First-principles data

B2 PdCu (Pm-3m), Ir substituting for Cu, 1 in 16; r2SCAN; substitution energy: 1.4 eV
CGe6Si7 (R3), Si-site B (site 2 of 3), site fraction 1/14; SevenNet-l3i5 (machine-learned potential); substitution energy: 0.9 eV